Simulation summary

r2SCAN molecular dynamics run on β-Si3N4(0001) with 6.0 NH2 and 6.0 NH groups per nm², Cl-substituted at 6.0 NH2 sites per nm², one impact of a neutral 50 eV Ar atom, incidence ⊥ surface, H 0.08 Å off the incident axis at height 0.7 Å, N 0.49 Å off it at depth 0.1 Å, slab T = 0 K, depth from the top host atom (+ below, − above) (remark: one trajectory, not a mean) finished: projectile–nearest-atom separation at 0.8 fs = 3.68 Å, projectile–nearest-atom separation at 5 fs = 3.20 Å, projectile–nearest-atom separation at 9.2 fs = 2.58 Å, projectile–nearest-atom separation at 13.4 fs = 1.95 Å, projectile–nearest-atom separation at 17.6 fs = 1.40 Å, projectile–nearest-atom separation at 22.1 fs = 1.39 Å
r2SCAN molecular dynamics run on clean Si(100)-p(2×2) asymmetric-dimer surface after addition of 10.2 Cl/nm², one impact of a neutral 25 eV Kr atom, polar angle 0°, aim 0.1 Å from highest Si, trajectory clearing Cl at 1.0 Å above the top by 1.85 Å and Si at the top by 0.10 Å, T_slab = 0 K, depth origin at the host's highest atom, positive downward (remark: one trajectory, not a mean) finished: projectile–nearest-atom separation at 1.3 fs = 3.83 Å, projectile–nearest-atom separation at 9.8 fs = 3.27 Å, projectile–nearest-atom separation at 18.5 fs = 2.77 Å, projectile–nearest-atom separation at 27.4 fs = 2.40 Å, projectile–nearest-atom separation at 37.8 fs = 1.90 Å, projectile–nearest-atom separation at 43.2 fs = 1.81 Å